Calculated properties

We ran DFT (r2SCAN) on a neutral O-site vacancy in copper rhodium oxide CuRh2O4 in I41/amd, no. 141 (μ_O at the O-rich limit) and found that its E_form is 2.91 eV.
We ran r2SCAN, with faces that a learned potential relaxed and DFT didn't on Ca6ZrS8 in Fm-3m and found that its E_f (5 nm NP, from slabs relaxed by MLIP, not DFT) is -2.204 eV per atom.